First-principles data

PBEsol on HSE06 geometries predicts that the Ca(Al)–Ca(Al) center in aluminum nitride (AlN) (charge -1, spin 1/2, about Cs symmetry, nucleus: Al with 4 N at 1.87 to 1.90 Å, 4.5 Å from the atom with the most spin, mean of 2 alike) (remark: the isotropic part lacks core polarization) has an isotropic hyperfine parameter a for ²⁷Al of 0.92 MHz and an axial part b of the aluminum-27 hyperfine interaction (A∥ = A_iso + 2b) of 1.58 MHz.

r2SCAN on HSE06 geometries predicts that C on O's site next to Si on Al's site in alpha-Al2O3 (R-3c) (charge +2, spin 1/2, about C1 symmetry, nucleus: Al with 5 O at 1.84 to 1.98 Å and 1 C at 2.09 Å, 2.09 Å from the atom with the most spin) (remark: the isotropic part lacks core polarization) has an isotropic hyperfine parameter a for ²⁷Al of 25.8 MHz and an axial part b of the aluminum-27 hyperfine interaction (A∥ = A_iso + 2b) of 5.85 MHz.